Ag5In12Sn (space group I422) by r2SCAN, from the optical spectrum → free-carrier plasma frequency ωp 5.94 eV
CdTe (space group P6422) by r2SCAN+rVV10 → net magnetization 0.0 μB/atom
tetragonal KPbTiTaO6 (space group P4/mmm, no. 123) by r2SCAN → formation energy from the elements -2.7 eV/atom
hcp xenon (space group P6_3/mmc, no. 194) by the Bethe-Salpeter equation (on r2SCAN's bands) → S1 exciton binding energy (BSE) 1.188 eV, oscillator strength f of the lowest-energy bright exciton, maximized over light polarization 17.7 per nm³, total oscillator strength f_tot of the first bright exciton 5.91 per nm³, energy spacing from the lowest singlet exciton (S1) to the first nondark one 0.000 meV, energy of the first bright exciton relative to the lowest singlet exciton 0.000 meV [lab value: Xe (solid, Fm-3m): exciton binding energy = 1 eV (single crystal, n=1 Frenkel exciton)]